Computed values

Within rev-vdW-DF2//r2SCAN+rVV10, dicobalt hexacarbonyl tert-butylacetylene adsorbed on methylated a-SiO2 representing SiOCH, with surface densities of 2.8 nm⁻² for Si-CH3 and 1.4 nm⁻² for OH (lateral cell area: 1.45 nm²) (remark: not checked against measurements; one patch of a glass that a learned potential made; the slab may have a lower form) is found to have an adsorption energy for molecular (undissociated) adsorption, negative if favourable of -0.66 eV.

Within HSE06-D3(BJ)//r2SCAN+rVV10, H2 adsorbed on amorphous HfO2 surface with 6.7 OH groups per nm² after tetrakis(dimethylamido)molybdenum reacts with O-H* to form O-Mo(NMe2)3* and release dimethylamine (lateral cell area: 1.19 nm²) (remark: not checked against measurements; one patch of a glass that a learned potential made; the precursor's own reaction is doubtful) is found to have an adsorption energy for molecular (undissociated) adsorption, negative if favourable of -0.13 eV.

(2,4-dimethylpentadienyl)(ethylcyclopentadienyl)ruthenium adsorbed on a full inhibitor layer of acetic acid (bound by AcOH → C2H3O2* + ½ H2; 6.7 per nm²) on clean Cu(111) (lateral cell area: 1.48 nm²) was studied in rev-vdW-DF2//r2SCAN+rVV10 (remark: not checked against measurements), where its adsorption energy for molecular (undissociated) adsorption, negative if favourable equals -0.38 eV.

RuO4 adsorbed on a full inhibitor layer of octylphosphonic acid (bound by OctPO3H2 → PC8H18O3* + ½ H2; 5.0 per nm²) on bare TiN(100) surface (lateral cell area: 1.78 nm²) was studied in optB88-vdW//r2SCAN+rVV10 (remark: not checked against measurements; its electronic state is in doubt), where its adsorption energy for molecular (undissociated) adsorption, negative if favourable equals -4.28 eV.